{"compound": "trigonal HfNb₃C₂As₂", "space_group": "P3m1", "method": "r²SCAN", "ε2 at 0.5 eV excluding the intraband (Drude) term": 49, "ε2 at 0.75 eV excluding the intraband (Drude) term": 29, "ε2 at 1 eV excluding the intraband (Drude) term": 30, "ε2 at 1.25 eV excluding the intraband (Drude) term": 31, "ε2 at 1.5 eV excluding the intraband (Drude) term": 29, "ε2 at 2 eV excluding the intraband (Drude) term": 22}
{"compound": "monoclinic Ba₄IrI₂Br", "space_group": "P2/m", "method": "r2SCAN+rVV10", "ε2 at 3 eV excluding the intraband (Drude) term": 5.9, "ε2 at 5 eV excluding the intraband (Drude) term": 3.1}
{"compound": "tetragonal CaMg₄Pd₂", "space_group": "P4₂/mnm", "method": "r²SCAN", "ε2 at 0.5 eV excluding the intraband (Drude) term": 59, "ε2 at 0.75 eV excluding the intraband (Drude) term": 53, "ε2 at 1 eV excluding the intraband (Drude) term": 33, "ε2 at 1.25 eV excluding the intraband (Drude) term": 24, "ε2 at 1.5 eV excluding the intraband (Drude) term": 18, "ε2 at 2 eV excluding the intraband (Drude) term": 8.8}
{"compound": "hexagonal ScTa₆Sn₆", "space_group": "P6/mmm", "method": "r²SCAN", "ε2 at 3 eV excluding the intraband (Drude) term": 15, "ε2 at 5 eV excluding the intraband (Drude) term": 14}
{"compound": "orthorhombic Sr₃Zn₃Si₂", "space_group": "Cmcm", "method": "r²SCAN", "ε2 at 0.5 eV excluding the intraband (Drude) term": 27, "ε2 at 0.75 eV excluding the intraband (Drude) term": 21, "ε2 at 1 eV excluding the intraband (Drude) term": 17, "ε2 at 1.25 eV excluding the intraband (Drude) term": 20, "ε2 at 1.5 eV excluding the intraband (Drude) term": 16, "ε2 at 2 eV excluding the intraband (Drude) term": 17}
{"compound": "tetragonal Ti₄BiSb", "space_group": "I4mm", "method": "r²SCAN", "ε2 at 0.5 eV excluding the intraband (Drude) term": 49, "ε2 at 0.75 eV excluding the intraband (Drude) term": 48, "ε2 at 1 eV excluding the intraband (Drude) term": 38, "ε2 at 1.25 eV excluding the intraband (Drude) term": 29, "ε2 at 1.5 eV excluding the intraband (Drude) term": 22, "ε2 at 2 eV excluding the intraband (Drude) term": 15}
{"compound": "tetragonal VFe₆Si", "space_group": "P4/mmm", "method": "r²SCAN", "ε2 at 3 eV excluding the intraband (Drude) term": 18, "ε2 at 5 eV excluding the intraband (Drude) term": 8.8}
{"compound": "Pd6AuIn", "space_group": "C2/m", "method": "r²SCAN", "ε2 at 0.5 eV excluding the intraband (Drude) term": 55, "ε2 at 0.75 eV excluding the intraband (Drude) term": 42, "ε2 at 1 eV excluding the intraband (Drude) term": 36, "ε2 at 1.25 eV excluding the intraband (Drude) term": 32, "ε2 at 1.5 eV excluding the intraband (Drude) term": 26, "ε2 at 2 eV excluding the intraband (Drude) term": 17}
{"compound": "monoclinic Ir₂Ge₅", "space_group": "C2/c", "method": "r²SCAN", "ε2 at 0.5 eV excluding the intraband (Drude) term": 68, "ε2 at 0.75 eV excluding the intraband (Drude) term": 35, "ε2 at 1 eV excluding the intraband (Drude) term": 22, "ε2 at 1.25 eV excluding the intraband (Drude) term": 16, "ε2 at 1.5 eV excluding the intraband (Drude) term": 16, "ε2 at 2 eV excluding the intraband (Drude) term": 15}
{"compound": "Ti2NbP", "space_group": "Cmcm", "method": "r²SCAN", "ε2 at 0.5 eV excluding the intraband (Drude) term": 84, "ε2 at 0.75 eV excluding the intraband (Drude) term": 63, "ε2 at 1 eV excluding the intraband (Drude) term": 46, "ε2 at 1.25 eV excluding the intraband (Drude) term": 32, "ε2 at 1.5 eV excluding the intraband (Drude) term": 26, "ε2 at 2 eV excluding the intraband (Drude) term": 21}
{"compound": "orthorhombic Mg₅InGa₆", "space_group": "Immm", "method": "r²SCAN", "ε2 at 0.5 eV excluding the intraband (Drude) term": 110, "ε2 at 0.75 eV excluding the intraband (Drude) term": 53, "ε2 at 1 eV excluding the intraband (Drude) term": 52, "ε2 at 1.25 eV excluding the intraband (Drude) term": 32, "ε2 at 1.5 eV excluding the intraband (Drude) term": 24, "ε2 at 2 eV excluding the intraband (Drude) term": 23}
{"compound": "monoclinic Sc₂Au₄Zn₃", "space_group": "C2/m", "method": "r²SCAN", "ε2 at 0.5 eV excluding the intraband (Drude) term": 100, "ε2 at 0.75 eV excluding the intraband (Drude) term": 61, "ε2 at 1 eV excluding the intraband (Drude) term": 43, "ε2 at 1.25 eV excluding the intraband (Drude) term": 30, "ε2 at 1.5 eV excluding the intraband (Drude) term": 20, "ε2 at 2 eV excluding the intraband (Drude) term": 14}